Calculated properties

TPSS predicts that TaNbO4 (Cmmm) (at 12 GPa) has a calculated bandgap of 0.0 eV.